We ran GGA-PBE on monoclinic Mg4ZnO5 in C2/m, #12 and found that its transverse acoustic velocity v_T in polycrystalline form is 5.011 km/s and its Debye temperature from elastic constants is 774.3 K. When ReGe2 in C2/m is calculated with optB86b-vdW, the computed energy band gap is 0.0 eV. When Sn3Si3N8 in Pm (+2.4% biaxial strain in the (010) plane) is calculated with r²SCAN, the electron effective mass m* is 0.29 m0. We ran GGA-PBEsol on tetragonal Hf4CN in I-4m2, #119 ((001) plane strained biaxially by -1.5%) (remark: doubtful) and found that its energy difference ΔE with respect to the unstrained lattice is 10.10 meV atom⁻¹. When tetragonal Pb3ZrTi2O9 in P4/mmm, #123 is calculated with MACE-MPA-0+D3(BJ) (machine-learned potential) (remark: without LO-TO splitting), the highest phonon wavenumber at q = 0 (without LO–TO splitting) is 786 cm^-1. We ran PET-OMat-S (machine-learned potential) on Si7Ge3Sn4 in Imm2 (+1.5% uniaxial strain along [010]) and found that its average volume per atom is 25 Å³/atom. We ran MEAM (force field) on trigonal Si3C in P3m1, #156 (at 1.5 GPa) (remark: doubtful: it relaxed to a cell whose proportions differ from the given one's by over 8%) and found that its average volume per atom is 15 Å³/atom. When tetragonal MgLa2O4 in I4/mmm, #139 ((001) plane strained biaxially by -0.8%) is calculated with GGA-PBEsol, the energy difference ΔE with respect to the unstrained lattice is 1.389 meV atom⁻¹ and the direction-averaged in-plane stress σ_ip (positive for tension) is -2.098 GPa. We ran r2SCAN+D3(BJ) on monoclinic Hf2ZrTaSe8 in P2/m, #10 (uniaxial strain ε = -1% along [010]) and found that its unit-cell edge length a is 6.402 Å, its unit-cell parameter b is 3.642 Å, its cell length c is 12.42 Å, its density is 7.232 g/cm^3, its average nearest-neighbor distance is 2.635 Å and its distance from tantalum to the closest atom in its first coordination shell is 2.612 Å. We ran GLLB-SC on monoclinic Sn2Pb2SSe3 in Pm, #6 and found that its hole effective mass (harmonic mean over directions) is 0.401 m0. When tetragonal KBiZr2O6 in P4/mmm, #123 is calculated with MACE-MPA-0 (machine-learned potential) (remark: without LO-TO splitting), the highest phonon wavenumber at q = 0 (without LO–TO splitting) is 770 cm^-1. We ran GGA-PBEsol on WO3 in Pm-3m (-1% uniaxial strain along [110]) (remark: without LO-TO splitting) and found that its highest phonon wavenumber at q = 0 (without LO–TO splitting) is 581 cm^-1.